Calculations on RbPdHg3 (P63/mmc) with r²SCAN+rVV10 yield a net spin moment of 0.00 μ_B/atom.